When an O atom (bonded to 1 In, 1 Ga and 1 Zn at 1.84 to 2.15 Å) in amorphous InGaZnO_x (In/Ga/Zn molar ratio 5/1/6) (defect-free, quenched sample 5) is calculated with r2SCAN with semicore states (remark: such values missed their lab check; a learned potential made the glass), the oxygen-17 quadrupolar coupling C_Q is 3.36 MHz.
We ran LAK on r2SCAN geometries on an O atom (bonded to 1 Ga and 3 Zn; 2.99 Å from the defect) at interstitial H (charge -1; as a hydroxyl; nearest metals Zn at 2.4 Å, Zn at 2.6 Å, Zn at 2.7 Å, Zn at 2.7 Å and Zn at 2.7 Å) in amorphous Ga-Zn oxide (Ga:Zn = 1:5) (remark: such values missed their lab check; a learned potential made the glass; metals trap two of the electrons, and in HSE06 such forms are almost never as stable as charge +1; includes a lasting rearrangement of the glass) and found that its oxygen-17 quadrupolar coupling C_Q is -3.30 MHz.
When La on Zr's site next to a vacancy of O in ZrSiO4 [I41/amd] (charge +2, spin 1/2, about C1 symmetry, nucleus: O with 1 Si at 1.65 Å and 2 Zr at 2.19 to 2.29 Å, 2.29 Å from the atom with the most spin) is calculated with DD-PBE0 on HSE06 geometries (remark: the defect's images may have set the spin's place), the isotropic ¹⁷O hyperfine constant A_iso is -50.0 MHz, the electron–nuclear dipolar coupling constant T for ¹⁷O (A∥ = A_iso + 2T) is -51.3 MHz, the oxygen-17 quadrupole coupling constant (QCC) is 3.77 MHz and the spin density integrated over the atom's Voronoi cell is 0.306 electrons.
We ran r2SCAN+rVV10 on polar o-ZrO2 with 6.25% of the cations replaced by Sn ((001) film at 0% biaxial strain, one quasi-random Zr30Sn2O64 cell, uniform polarization reversal with oxygen crossing the cation planes, through Pbcm) (remark: not checked against measurements) and found that its ferroelectric switching barrier is 131.9 meV per formula unit, its total energy change on polarization reversal with the dopant configuration frozen is 0.2 meV per formula unit and its spontaneous polarisation along c, taken as half the switched charge is 68.6 μC/cm².
We ran rev-vdW-DF2 on an ordered monolayer of the alcohol C12H26O (R-OH → RO* + ½ H2, R = dodecyl) on clean Rh(111) (remark: not checked against measurements; a small difference, which magnifies errors) and found that its differential reaction energy per molecule from 4.02 to 4.60 molecules/nm² (negative = favorable) is -1.0 eV and its differential reaction energy per molecule from 4.60 to 5.36 molecules/nm² (negative = favorable) is -0.4 eV.
When the etch step (*O)SiF3 + HF(g) + NH3(g) → *OH + NH3(g) + SiF4(g) (HF breaking the last Si-O back bond, with NH3 as the proton's relay; once the site has reacted with 2 HF) on α-cristobalite SiO2(101) slab terminated with F at an areal density of 4.9 nm⁻² (1.63 nm² cell) is calculated with HSE06-D3(BJ)//r2SCAN+rVV10 with a CCSD(T) cluster correction (remark: r2SCAN+rVV10 missed its lab check on barriers; a barrierless path may exist; a higher saddle may lie on the way; the saddle covers only a later part of the step), the E_act (measured from the beginning of the reaction pathway) is 0.46 eV, the relative TS energy (separated reactants = 0) is -1.03 eV and the ΔE_overall (maximum of later-state minus earlier-state energy, incl. desorption) is 1.32 eV.
We ran TASK on r2SCAN geometries on cubic SrTiO3 (Pm-3m) doped with Ce on 6.25% of the Sr sites (1.0×10²¹ cm⁻³) (periodic array of neutral dopants, at the undoped r2SCAN lattice, no spin-orbit coupling) (remark: not checked against measurements; forms that distort the whole host were lower) and found that its mean energy of the lowest minority-spin Ce f level in the conduction band (above the valence band edge) is 4.24 eV, its bottom of the lowest minority-spin Ce f level in the conduction band (above the valence band edge) is 4.06 eV, its top of the lowest minority-spin Ce f level in the conduction band (above the valence band edge) is 4.68 eV, its filling of the lowest minority-spin Ce f level in the conduction band is 0.0 % and its share on Ce of the lowest minority-spin Ce f level in the conduction band is 65 %.
When Si–Ge bond cleavage in Si(GeH3)(OH)2-GeH3 (a cluster model of SiGe) by F⁻ in aqueous solution (2 further explicit waters, etchant at 1 mol/L, associative path) is calculated with LC-ωPBE-D3(BJ)/SMD//B3LYP-D4 (remark: this method missed its lab check), the relative free energy of the product complex (PC) at 25 °C, with the sum of the isolated reactants set to zero is -62.1 kJ/mol.
When an iridium substitutional on titanium (Ir_Ti) in tetragonal perovskite barium titanate is calculated with DFT-HSE06 (remark: the perfect host is probably unstable at 0 K; spin-orbit coupling matters here, and is left out; less sure for a partly filled d or f shell; the host's gap is unsure), the (2+/+) defect level above the top of the valence band is 1.28 eV and the (2+/+) defect level below the bottom of the conduction band is 2.07 eV.
We ran binary-encounter-Bethe (BEB) theory on G0W0 levels//ωB97X-D3(BJ) on gaseous CaH2 (name: calcium dihydride) (remark: not checked against measurements) and found that its electron energy at the ionization cross section maximum is 39 eV.
When a Ga atom (neighbours O at 1.82, 1.84 and 1.85 Å; H at 1.62 Å; nearest metal Ga at 3.11 Å; 1.62 Å from the defect) at an O vacancy holding one H (charge -1; as H on metal; the missing O was bonded to 3 Ga; nearest metals Ga at 1.8 Å, Ga at 1.8 Å, Ga at 2.5 Å, Ga at 3.4 Å and Ga at 3.7 Å) in amorphous Ga-Zn oxide (Ga:Zn = 5:1) is calculated with DFT-r2SCAN (remark: not checked against measurements; a learned potential made the glass; metals trap two of the electrons; without the cell's charged background, about 0.2 eV higher per unit of positive charge; with the core hole its sign may differ), the initial-state Ga 1s core-level binding energy shift relative to the Ga average in the defect-free film is 0.17 eV and the Ga 1s binding energy shift without final-state effects, relative to the same atom in the absence of the defect is 0.15 eV.
When an ordered monolayer of the thiol C7H8S (R-SH → RS* + H*, R = benzyl, H* on a surface anion) on bare anatase TiO2(101) (3.45 molecules per nm², 2 per cell) is calculated with BEEF-vdW on rev-vdW-DF2 geometries (remark: not checked against measurements; protons moved, so the layer isn't quite the equation's product), the reaction energy per molecule relative to the uncoated surface and gas-phase molecules (negative = favorable) is -0.77 eV.
We ran DFT-PBEsol on a (110)-oriented rock-salt MgO/ZnO superlattice (3 and 1 cation planes in turn, stress-free, space group Pmmm, pseudocubic axes a ≤ b) (remark: not checked against measurements) and found that its unit-cell dimension a is 4.226 angstrom, its unit cell parameter b is 4.226 angstrom, its c-axis length is 4.223 angstrom, its volume per formula unit is 18.86 Å³ and its maximum angular distortion of the unit cell from 90° is 0.1 °.
When the etch step (*Si)SiF3 + Br(g) → *Si• + SiBrF3(g) (Br• breaking the last Si-Si back bond; once the site has reacted with 2 F2) on F-terminated Si(111) with one F per top-layer Si atom (1.15 nm² cell) is calculated with transition-state theory on RPBE//r2SCAN+rVV10 (remark: r2SCAN+rVV10 missed its lab check on barriers; an adsorbed atom starts beneath the surface; semilocal DFT tends to lower or remove radicals' barriers; without the halogen atom's spin-orbit coupling), the log10 of the rate of passing over the activation barrier in s⁻¹ per available site, gas reactant at 1 Torr, 25 °C is -3.9, the log10 of the rate of passing over the activation barrier in s⁻¹ per available site, gas reactant at 1 Torr, 250 °C is -0.5 and the log10 of the rate of passing over the activation barrier in s⁻¹ per available site, gas reactant at 1 Torr, 600 °C is 1.3.
When a cobalt substitutional on arsenic (Co_As) in monoclinic arsenic triselenide (on the 4e site with 3 Se neighbours at a mean 2.42 Å) is calculated with r2SCAN+rVV10 with HSE06 band edges (remark: a further charge may be stable; this method missed its lab check), the upper limit of the stable charge-state range is 1 e and the lowest value of q among the stable charge states is -1 e.
We ran DFT (LDA) on Ruddlesden-Popper-type Sr4Hf3O10 ((001) film at 0% biaxial strain, space group P21/c, the ideal Ruddlesden-Popper cell's axes a ≤ b) (remark: the same calculation in PBEsol on the r2SCAN+rVV10 structure missed its lab check; the Ruddlesden-Popper cell can't hold tilts that may lower it) and found that its optical dielectric constant along the a axis is 4.30, its high-frequency dielectric constant along b is 4.30 and its high-frequency relative permittivity parallel to the c axis is 4.27.